Computed values

PBEsol + transition-state theory with r2SCAN vibrations predicts that Ni on Si's site paired with one Si vacancy in NiSi (Pnma) (remark: the same calculation in r2SCAN missed its lab check on diffusion in compounds; its lowest form is Ni vacancy plus 2 × Ni on Si's site; a lower path may exist) has a log10 of the defect diffusion coefficient along the c axis in cm²/s at 300 °C of -17.3. DD-r2SCAN predicts that a vacancy of Al in alpha-Al2O3 (R-3c) (net spin 3 μB at charge +2 and 2 μB at charge +1) (remark: the same atoms are lower as another defect) has a (+/2+) defect level above the top of the valence band of 1.78 eV and a (+/2+) defect level below the bottom of the conduction band of 8.37 eV. PBE0-D3(BJ) on r2SCAN+rVV10 geometries gives one NH3 molecule in Si₂₇C₁₈O₄₅H₅₄ supercell representing low-k OSG (SiCOH) with 2 terminal methyls per 3 Si (remark: not checked against measurements; the glass is a bond-switching model) a binding energy at the deepest site in the host (free gas as zero, negative if bound, median across 5 cells) of -0.38 eV. HSE06 (relaxed in HSE06) gives interstitial F in amorphous In-Ga-Zn oxide (In:Ga:Zn = 3:2:1) (at a site where it rests at charge -1 as a fluoride ion, with F bonded to In at 2.15 Å, In at 2.27 Å, Fermi level at the conduction band minimum, against ½F2) (remark: a learned potential made the glass; not checked against measurements; one site in one model) a defect formation energy, q = -1 of -3.12 eV. detailed balance with unit sticking on rev-vdW-DF2 gives CH₃CHCH₂ on the (10-15) surface of ruthenium (remark: this method missed its lab check on binding energies) a log10(kd/s⁻¹) for desorption at 200 °C of -2.1, a log10(kd/s⁻¹) for desorption at 300 °C of 1.2 and a log10(kd/s⁻¹) for desorption at 400 °C of 3.5. r2SCAN + spin-orbit coupling + Boltzmann transport with a constant mean free path predicts that atokite (Pd₃Sn) (r2SCAN structure) (remark: the same calculation in r2SCAN missed its lab check) has an ordinary RH (295 K, B → 0) of 44.0 ×10⁻¹⁰ m³/C. DFT-HSE06 gives an O atom (bonded to 1 Ge at 1.72 Å and 1 Al at 1.78 Å with an angle of 164°; 1.4 Å into the amorphous Al2O3 from the interface) in a stack of Al₂O₃/Ge(001) stack (remark: one small model of the interface) a ground-state IAO charge of O of -0.83 e. ωB97M-V//ωB97X-D3(BJ) gives the gas-phase reaction Al(CH3)3 + SiH(OSiH3)3 → AlH(CH3)2 + Si(CH3)(OSiH3)3 (second reactant: a molecular model of a hydride; surface modeled: silica) (remark: not checked against measurements) a H(products) − H(reactants) at 298 K of -15.5 kJ mol⁻¹, a free enthalpy of reaction ΔrG at 100 °C and 1 bar of -14.6 kJ mol⁻¹, a free enthalpy of reaction ΔrG at 200 °C and 1 bar of -14.8 kJ mol⁻¹, a free enthalpy of reaction ΔrG at 300 °C and 1 bar of -15.2 kJ mol⁻¹ and a free enthalpy of reaction ΔrG at 400 °C and 1 bar of -15.7 kJ mol⁻¹. r2SCAN+rVV10 gives adsorbed Rh cluster of size n = 4 on an isolated MoS₂ monolayer with a 1/16 fraction of S vacancies in its top S plane (lowest heaped or upright form) a shortest Rh-Rh internuclear distance in the cluster of 2.46 angstrom, a closest contact with a surface S atom of 2.30 angstrom, a cluster charge by Bader (QTAIM) partitioning of 0.23 e, a Σm_Hirshfeld over the cluster atoms (spin only) of 3.1 μ_B and a metal–support adhesion energy of the whole cluster, with the free cluster held in its adsorbed shape (positive if bound) of 7.14 eV. r2SCAN+rVV10 predicts that one H2 molecule in HfSiO₄ in non-crystalline form (at one cell's bottleneck, in a ring of 4 Hf, 2 Si and 6 O atoms, centred 2 Å from the nearest atom of the undisturbed glass, closest contact H to O 2.10 Å) (remark: a learned potential made the glass) has a jump distance of 3.0 angstrom, a greatest start-to-end displacement of an atom of the glass matrix in the activated hop of 0.2 angstrom, a ΔE‡ for that one hop from the shallower to the deeper site (coarser settings) of 0.20 eV and an activation energy for that single hop out of the deeper well (coarser computational settings) of 0.38 eV. a collision-limit estimate on CCSD(T)//PBE0-D3(BJ) predicts that the gas-phase reaction Zn(vinyl)2 → Zn(vinyl) + vinyl (remark: not checked against measurements) has a log10 of an upper bound on the high-pressure rate constant in s⁻¹ at 200 °C of -20.2, a log10 of an upper bound on the high-pressure rate constant in s⁻¹ at 300 °C of -13.4 and a log10 of an upper bound on the high-pressure rate constant in s⁻¹ at 400 °C of -8.6. DFT-r2SCAN predicts that P-doped 3C-SiC (F-43m) with 6.25% of the Si sites substituted (3.0×10²¹ cm⁻³) (periodic array of neutral dopants, at the undoped r2SCAN lattice, no spin-orbit coupling) (remark: not checked against measurements) has a folding-corrected band slope dE/dk at the Fermi surface relative to the undoped band's of 0.97, an unfolded spectral weight at the Fermi level of 98 %, a proportion of the band's wavefunction weight on P sites at E = EF of 9.1 % and a wavefunction weight of the undoped band on the replaced atom at kF of 4.7 %. scalar-relativistic Hartree-Fock gives a pair of neutral Al and Te atoms in vacuum (lowest electronic state found, head-on collision, by centre-of-mass energy) (remark: not checked against measurements) a minimum interatomic separation R_min in a collision at 1000 eV of 0.546 angstrom and a minimum interatomic separation R_min in a collision at 3000 eV of 0.3672 angstrom. DFT-r2SCAN gives polar orthorhombic (Pca21) ZrO2 with Ce on 6.25% of the cation sites ((001) film at +1% biaxial strain, one quasi-random Zr30Ce2O64 cell, uniform polarization reversal with the polar and spacer layers swapping roles) (remark: not checked against measurements) a transition-state energy for polarization switching, relative to the initial polar state of 32.0 meV per formula unit, an energy of the polarization-reversed state with respect to the starting state, for a fixed dopant arrangement of 0.0 meV per formula unit and a c-axis spontaneous polarization, half the polarization change on switching of 44.7 μC cm⁻². DFT-r2SCAN gives indium-doped wurtzite AlN (25% of cation sites) (stress-free, one quasi-random Al36In12N48 cell) a clamped static relative permittivity perpendicular to the c axis of 8.78 and a low-frequency dielectric constant for E ∥ c, clamped cell of 10.20. r2SCAN+rVV10 on rev-vdW-DF2 geometries gives an ordered monolayer of the thiol C6H5F9S (R-SH → RS* + H*, R = 1H,1H,2H,2H-perfluorohexyl, H* on a surface anion) on bare Cu₂O(111) surface (3.23 molecules per nm², 1 per cell) (remark: not checked against measurements; a non-stoichiometric surface may be more stable; includes a rearrangement of the surface) an energy change per molecule on reaction of the gas with the uncoated surface (negative if energy is released) of -2.46 eV. r2SCAN+rVV10 predicts that a head-to-tail 90° (011) domain wall in Pca2_1 HfO₂ containing the Al_Hf–V_O defect complex (a twin that exchanges b and c, by the operation (a,c,b), charge +1, defect at (0, 0, 0) and (0.25, -0.25, -0.25) of the non-polar parent's cell, 3-fold O site, one defect per 74 Å² of wall, wall moving with oxygen staying in its cation tetrahedron) (remark: not checked against measurements) has a domain-wall motion barrier without the defect, for the same wall area of 0.069 eV. HSE06 on r2SCAN geometries predicts that an In atom (neighbours O at 2.10, 2.10, 2.10, 2.21 and 2.35 Å; H at 2.28 Å; nearest metal Ga at 2.96 Å; 2.28 Å from the defect) at an O vacancy holding two H (charge +1; as two H on metals; the missing O was bonded to 2 In and 1 Ga; nearest metals Ga at 1.7 Å, In at 2.0 Å, In at 2.4 Å, Ga at 3.3 Å and Zn at 3.9 Å) in a-InGaZnO₄ (low density, 4.75 g/cc) (remark: a learned potential made the glass; the structure isn't a minimum in HSE06; this form is never the stable one in HSE06) has a s-orbital spin population in the atom's PAW sphere of -0.006 electrons, a p-orbital spin population in the atom's PAW sphere of -0.002 electrons and a d-orbital spin population in the atom's PAW sphere of 0.004 electrons. CCSD(T)//PBE0-D3(BJ) gives the gas-phase reaction Mo(PF3)5 → Mo(PF3)4 + PF3 a bond dissociation enthalpy at 298 K of 161.7 kJ mol⁻¹. rev-vdW-DF2 predicts that the reaction W((CH3)3CN)(N(CH3)2)* → W((CH3)3CN)* + N(CH3)2* on W(110) (remark: this method puts whole depositions too far uphill; a bond is so stretched that an adsorbate may be little more than its pieces; a ligand is bound by another atom than usual) has a reaction energy at infinite separation of the adsorbed species of 0.18 eV. r2SCAN+rVV10//rev-vdW-DF2 predicts that CCC adsorbed on Al-terminated θ-CuAl2(001) (remark: the same calculation in rev-vdW-DF2 missed its lab check; the surface itself rearranges) has an E_f (vs. CH₄(g), H₂(g)) of 6.08 eV. DFT-r2SCAN predicts that the I2 intrinsic stacking fault on (0001) in a random hcp Ru₀.₈₃₃Ir₀.₁₆₇ alloy (without segregation) (remark: this method missed its lab check) has a stacking fault energy of 576 mJ/m². LDA on r2SCAN+rVV10 geometries predicts that a substrate-free ZrO₂ film with a thickness of 6 cation layers, cut parallel to the (001) plane of the polar Pca21 crystal (polar axis c, with 1 × (O added as a peroxide) on each face per 27 Å² cell, faces named by its polarization as cut) (remark: not checked against measurements) has an energy of the parent bulk crystal relative to the bulk monoclinic (P21/c) phase of 40.1 meV per cation. ωB97M-V//ωB97X-D3(BJ) predicts that the gas-phase dissociative ionization e⁻ + NbF4(NHMe) → NbF3(NHMe) + F⁺ + 2 e⁻ (remark: not checked against measurements) has a thermochemical threshold Eth(0 K) of 22.77 eV. r2SCAN+rVV10 predicts that tetragonal (P42/nmc) HfO₂:Yb with Yb at a cation-site fraction of 12.5% and compensating V_O at an O-site fraction of 3.12% (stress-free, one quasi-random Hf28Yb4O62 cell) (remark: the tetragonal cell is distorted, and is tetragonal only on average) has a cell volume per cation of 33.20 Å^3. DFT-r2SCAN gives hydrogen in an interstitial position in Ir (Fm-3m) (most stable site, H next to 6 Ir) a d_min(H-Ir) of 1.97 angstrom and a H offset from the nearest ideal Ir position of 1.93 angstrom. transition-state theory on r2SCAN+rVV10 gives the reaction HfCp2Me2 → C12H15Hf* + H* (by C-H scission; HfCp2Me2 = bis(cyclopentadienyl)dimethylhafnium) on clean copper (111) surface (0.88 nm² cell, gas at 10 Pa) (remark: this method missed its lab check on sticking probabilities; assumes that the H is carried off; with estimated vibrations) a log10 of the site-normalised net rate (s⁻¹) at 150 °C, parallel reactions not considered of -4.8, a log10 of the site-normalised net rate (s⁻¹) at 250 °C, parallel reactions not considered of -4.3, a log10 of the site-normalised net rate (s⁻¹) at 350 °C, parallel reactions not considered of -3.9 and a log10 of the site-normalised net rate (s⁻¹) at 450 °C, parallel reactions not considered of -3.6. DD-RSH-CAM predicts that a carbon substitutional on gallium in GaAl₇N₈ (Cm) (an ordered alloy) has a C–N nearest-neighbour bond length for charge +1 of 1.56 angstrom, an off-centre displacement of the C atom at charge +1 of 0.01 angstrom, a C–N nearest-neighbour bond length for charge 0 of 1.48 angstrom, an off-centre displacement of the C atom at charge 0 of 0.63 angstrom, a C–N nearest-neighbour bond length for charge -1 of 1.56 angstrom and an off-centre displacement of the C atom at charge -1 of 0.97 angstrom. PBE0-D3(BJ)//ωB97X-D3(BJ) predicts that gaseous AlHI (name: hydridoiodoaluminium) has an adiabatic IP of 7.23 eV. HISS predicts that tin substituting for zinc together with added hydrogen near the amorphous Al₂O₃/amorphous InGaZn₄O₇ interface (2.3 Å into the amorphous InGaZn4O7 from interface 1) (remark: one site in one model; the glass itself may hold the carrier; the same calculation in HSE06 missed its lab check) has an E(+3/+1) − EV, with EV of amorphous InGaZn₄O₇ of 3.16 eV. PBEsol (partly with r2SCAN force constants) + T-matrix and Boltzmann transport predicts that a hydrogen substitutional on nitrogen in BN (F-43m) (charge +1, 1 unpaired electron, no free-carrier scattering) (remark: the same calculation in r2SCAN missed its lab check on dopants that give free carriers; the defect's scattering is probably a little low; leaves out scattering by the defect's spin or reorientation; from a small supercell, whose images affect the defect strongly) has a phononic thermal conductivity at 300 K with 1 × 10¹⁷ defects per cubic centimeter of 865 W/mK, a phonon thermal conductivity at 300 K and a defect density of 1 × 10¹⁸ cm⁻³ of 834 W/mK, a lattice thermal conductivity at 300 K for a defect concentration of 1 × 10¹⁹ cm⁻³ of 652 W/mK, a κL at 300 K with 1 × 10²⁰ defects/cm³ of 300 W/mK and a κ_lat(300 K) at a defect concentration of 1×10²¹ cm⁻³ of 94.6 W/mK. DFT-r2SCAN predicts that an interstitial N2 molecule in amorphous In-Zn oxide (In:Zn = 1:5) (at a site beside a void where it rests at charge 0 as an N2 molecule, with N bonded to Zn at 2.46 Å, and N bonded to Zn at 2.18 Å, Fermi level at the conduction band minimum, against N2 gas) (remark: a learned potential made the glass; not checked against measurements; without dispersion; one site in one model; includes a lasting rearrangement of the glass) has a defect formation energy, q = 0 of 1.47 eV.